{"formula": "Ce₂Ni₃Si₅", "sg": "Ibam", "xc": "DFT-r2SCAN", "heat of formation [eV per atom]": -0.78}
{"formula": "Sr₂FeRhO₆", "sg": "P4/mmm", "xc": "DFT-r2SCAN", "max. atomic moment [μ_B]": 3.29, "μ_0M_s [T]": 0.56, "Fermi-level spin polarization magnitude [%]": 46, "energy by which FM order is favored over the best competing order [meV per magnetic atom]": 35}
{"formula": "LiBa₄B₃N₆", "sg": "Im-3m", "xc": "DFT-HSE06", "calculated energy band gap [eV]": 3.25}
{"formula": "TlMnCl₃", "sg": "P4/mbm", "xc": "r2SCAN+U", "max. atomic moment [μ_B]": 4.46, "μ_0M_s [T]": 0.00, "energy by which FM order is favored over the best competing order [meV per magnetic atom]": -37, "expt.": "TlMnCl3 (phase not stated): ordered moment 4.7 μB (for Mn, 77 K)"}